DFT results

When a (110)-oriented Zn$_{2}$Sn$_{2}$As$_{3}$P surface (space group #5) is calculated with r2SCAN+rVV10 (remark: may be polar), the γ$_{surf}$ is 0.96 J m⁻². We ran r2SCAN+rVV10 on a (100)-oriented SrBi$_{2}$O$_{4}$ surface (space group #12) and found that its γ$_{surf}$ is 0.18 J m⁻². We ran r²SCAN on the (101) surface of BaHfTe3 (space group Pnma) (remark: may be polar) and found that its γ$_{surf}$ is 0.52 J m⁻². We ran r2SCAN+rVV10 on a (01-12)-oriented Na$_{2}$LiCl$_{2}$ surface (space group #164) and found that its γ$_{surf}$ is 0.28 J m⁻². When a (103)-oriented ZnSb$_{2}$ surface (space group #92) is calculated with r2SCAN+rVV10 (remark: perhaps lowered by a distortion), the γ$_{surf}$ is 0.56 J m⁻². We ran r2SCAN+U on a (001)-oriented dicopper trioxide surface (space group #43) (remark: may be polar) and found that its γ$_{surf}$ is 0.90 J m⁻². When the (100) surface of SiO2 (space group C2) is calculated with r²SCAN, the γ$_{surf}$ is 1.86 J m⁻². When SiO2 (phase not stated) is measured, the mean surface energy is 0.287 J/m² (surface free energy in vacuo). We ran r²SCAN on a (320)-oriented BeSiP$_{2}$ surface (space group #29) and found that its γ$_{surf}$ is 1.18 J m⁻². We ran r2SCAN+rVV10 on a (11-20)-oriented PoTe surface (space group #154) and found that its γ$_{surf}$ is 0.32 J m⁻². When the (10-10) surface of KLiBa2Ir2O9 (space group P63/mmc) is calculated with r²SCAN (remark: may be polar), the γ$_{surf}$ is 0.89 J m⁻². When the (111) surface of LiMg4Cd2Ga (space group I4/mcm) is calculated with r²SCAN, the γ$_{surf}$ is 0.71 J m⁻². When a (20-1)-oriented nickel(II) dichromate surface (space group #14) is calculated with r2SCAN+U, the γ$_{surf}$ is 0.42 J m⁻². When a (111)-oriented TiPdPb surface (space group #120) is calculated with r²SCAN (remark: perhaps lowered by a distortion), the γ$_{surf}$ is 1.12 J m⁻². We ran r2SCAN+rVV10 on a (02-21)-oriented TlCu$_{3}$In$_{6}$GeTe$_{13}$ surface (space group #146) (remark: may be polar) and found that its γ$_{surf}$ is 0.49 J m⁻². When a (001)-oriented ScNiZn surface (space group #63) (ISPIN = 1) is calculated with r²SCAN, the γ$_{surf}$ is 1.66 J m⁻². When a (001)-oriented HgCd$_{3}$Se$_{4}$ surface (space group #121) is calculated with r2SCAN+rVV10, the γ$_{surf}$ is 0.42 J m⁻².